{"compound": "Cu2Al2S3Te", "space_group": "C2", "system": "+1.5% biaxial strain in the (100) plane", "method": "PBEsol", "remark": "doubtful", "static relative permittivity": 10.0}